crystal, symmetry, system, method, remark, result
Heusler MnCo2Si, #225, "Ge_{Co} defect, on 1 of 16 sublattice sites", r2SCAN meta-GGA, -, ΔE_sub 2.45 eV
CaNbBi2O8, #65, "(010) face, 10.7-Å-thick slab", r2SCAN+D3(BJ)-ATM, -, mean density of states in a window of roughly ±0.2 eV centred on EF 0.154 states/eV per atom
β-indium(II) selenide, #194, "v_{In} (q = 0) defect, supercell size: 32 atoms", HSE06+D3(BJ), -, theoretical highest occupied to lowest unoccupied eigenvalue gap 0.000 eV
Nb3Se2, #139, -, r2SCAN+D3(BJ), -, mean density of states in a window of roughly ±0.4 eV centred on EF 0.500 states/eV per atom
Mg2Ir5GaB2, #127, "Al_{Ga} defect, on 1 of 4 sublattice sites", rev-vdW-DF2, doubtful, mean density of states in a window of roughly ±0.4 eV centred on EF 0.303 states/eV per atom
Co2Ag3Cu, #156, "(11-20) face, 8.1-Å-thick slab", HSE06 hybrid DFT, -, mean density of states in a window of roughly ±0.2 eV centred on EF 0.269 states/eV per atom; spin polarization ratio near the Fermi energy 4.73 %; highest spin magnetic moment among all atomic sites 2.225 μ_B
KTlO2, #166, "In_{Tl} defect, on 1 of 13 sublattice sites", r2SCAN+D4, doubtful: it includes the strain energy of another functional's geometry, ΔE_sub -2.50 eV
Co2NiCu2, R-3m, "(10-11) surface, 6.4 Å film", DFT (PBEsol), -, work function 4.68 eV
LaYRuCu, #216, "(110) face, 9.8-Å-thick slab", HSEsol+SOC, doubtful, mean density of states in a window of roughly ±0.2 eV centred on EF 0.595 states/eV per atom
Rh3Ga2Al2, #166, "Zn_{Al} defect, on 1 of 8 sublattice sites", r2SCAN meta-GGA, -, length of lattice vector a 4.190 angstrom; c lattice constant 20.29 angstrom; mean dopant-site bond length (CN = 7) 2.587 angstrom; atomic volume change ΔΩ/Ω0 0.007 %
TiSn2S6, #148, -, rev-vdW-DF2, -, cell volume per atom 22.0 Å³/atom
VNICl3, #2, "atomically thin sheet, 1L", rev-vdW-DF2, -, theoretical smallest valence-to-conduction band gap at the same k-point 1.214 eV
MgHgZn2S4, #160, -, DFT (PBEsol), -, hole effective mass (harmonic mean over directions) 0.449 m0; isotropic shear modulus μ (Hill approximation) 22.64 GPa; Young's modulus (Voigt–Reuss–Hill average) 60.98 GPa; elastic stiffness coefficient c11 97.88 GPa; elastic stiffness coefficient c12 51.78 GPa
InSbSe3, #36, "atomically thin sheet, 1L", TM, -, electron effective mass m* 0.27 m0
Rh2CuGe, #225, "Cu_{Ge} (q = 0) defect, supercell size: 32 atoms", r2SCAN meta-GGA, -, average outward displacement of the defect's nearest neighbors 0.053 angstrom; displacement d_max of the most displaced host atom 0.072 angstrom
PtCu6, #139, "C_{i} (q = 0) defect, supercell size: 35 atoms", SOGGA, -, mean density of states in a window of roughly ±0.4 eV centred on EF 0.306 states/eV per atom